Simulation summary

amorphous Al₂₅Hf₁₂.₅O₆₂.₅ (at.%), Si_{O} by HSE06 (remark: this method failed its lab check; a learned potential made the glass) → standard deviation over sites of the transition level above valence band (+2/+1) 0.25 eV, standard deviation over sites of the transition level above valence band (+1/0) 0.28 eV, standard deviation over sites of the transition level above valence band (0/-1) 0.24 eV, standard deviation over sites of the transition level above valence band (-1/-2) 0.49 eV, standard deviation over sites of the transition level above valence band (+2/0) 0.23 eV, standard deviation over sites of the transition level above valence band (0/-2) 0.27 eV
amorphous Si3N4, Au on Si's site by HSE06 (remark: this method failed its lab check in oxides; a learned potential made the glass) → standard deviation over sites of the transition level above valence band (0/-1) 0.34 eV, standard deviation over sites of the transition level above valence band (-1/-2) 0.56 eV, standard deviation over sites of the transition level above valence band (-2/-3) 0.43 eV, standard deviation over sites of the transition level above valence band (-1/-3) 0.41 eV
amorphous La₂₀Al₂₀O₆₀ (at.%), Zn_{Al} by HSE06 (remark: this method failed its lab check; a learned potential made the glass) → standard deviation over sites of the transition level above valence band (0/-1) 0.12 eV
amorphous Ti₃₃.₃₃O₆₆.₆₇ (at.%), Ir_{Ti} by HSE06 (remark: this method failed its lab check; a learned potential made the glass) → standard deviation over sites of the transition level above valence band (+1/0) 0.17 eV, standard deviation over sites of the transition level above valence band (0/-1) 0.16 eV, standard deviation over sites of the transition level above valence band (-1/-2) 0.39 eV, standard deviation over sites of the transition level above valence band (-2/-3) 0.24 eV, standard deviation over sites of the transition level above valence band (-1/-3) 0.29 eV
amorphous ZrO2, Ce on Zr's site by HSE06 (remark: this method failed its lab check; a learned potential made the glass) → standard deviation over sites of the transition level above valence band (0/-1) 0.25 eV
amorphous Sr₂₀Ti₂₀O₆₀ (at.%), Eu_{Sr} by HSE06 (remark: this method failed its lab check; a learned potential made the glass; the carrier often lies away from the defect) → standard deviation over sites of the transition level above valence band (0/-1) 0.15 eV
amorphous Sc₄₀O₆₀ (at.%), Y_{Sc} by HSE06 (remark: this method failed its lab check; a learned potential made the glass; the carrier often lies away from the defect) → standard deviation over sites of the transition level above valence band (+1/0) 0.16 eV, standard deviation over sites of the transition level above valence band (0/-1) 0.20 eV
amorphous Al₂₈.₅₇Mg₁₄.₂₉O₅₇.₁₄ (at.%), H_{O} by HSE06 (remark: this method failed its lab check; a learned potential made the glass) → standard deviation over sites of the transition level above valence band (0/-1) 0.34 eV, standard deviation over sites of the transition level above valence band (+1/-1) 0.20 eV
amorphous Sn₃₃.₃₃O₆₆.₆₇ (at.%), Cu_{Sn} by HSE06 (remark: this method failed its lab check; a learned potential made the glass) → standard deviation over sites of the transition level above valence band (0/-1) 0.27 eV, standard deviation over sites of the transition level above valence band (-1/-2) 0.26 eV, standard deviation over sites of the transition level above valence band (0/-2) 0.15 eV
amorphous Ge₃₃.₃₃O₆₆.₆₇ (at.%), Ti_{Ge} by HSE06 (remark: this method failed its lab check; a learned potential made the glass; often metastable) → standard deviation over sites of the transition level above valence band (0/-1) 0.28 eV, standard deviation over sites of the transition level above valence band (0/-2) 0.72 eV
amorphous La₁₈.₁₈Si₁₈.₁₈O₆₃.₆₄ (at.%), Clᵢ by HSE06 (remark: this method failed its lab check; a learned potential made the glass) → standard deviation over sites of the transition level above valence band (+1/0) 0.46 eV, standard deviation over sites of the transition level above valence band (0/-1) 0.28 eV, standard deviation over sites of the transition level above valence band (+1/-1) 0.36 eV
amorphous Si₄₀N₄₀O₂₀ (at.%), Ru_{Si} by HSE06 (remark: this method failed its lab check in oxides; a learned potential made the glass; often metastable) → standard deviation over sites of the transition level above valence band (+2/+1) 0.40 eV
amorphous La₄₀O₆₀ (at.%), Tl_{La} by HSE06 (remark: this method failed its lab check; a learned potential made the glass) → standard deviation over sites of the transition level above valence band (+1/0) 0.18 eV, standard deviation over sites of the transition level above valence band (0/-1) 0.23 eV, standard deviation over sites of the transition level above valence band (-1/-2) 0.27 eV, standard deviation over sites of the transition level above valence band (0/-2) 0.25 eV
amorphous AlN, Zr on Al's site by HSE06 (remark: this method failed its lab check in oxides; a learned potential made the glass; the carrier often lies away from the defect) → standard deviation over sites of the transition level above valence band (+1/-1) 0.27 eV
amorphous Hf₃₃.₃₃O₆₆.₆₇ (at.%), Naᵢ by HSE06 (remark: this method failed its lab check; a learned potential made the glass; the carrier often lies away from the defect) → standard deviation over sites of the transition level above valence band (+1/0) 0.21 eV
amorphous Al2O3, Eu on Al's site by HSE06 (remark: this method failed its lab check; a learned potential made the glass; the carrier often lies away from the defect) → standard deviation over sites of the transition level above valence band (+1/0) 0.25 eV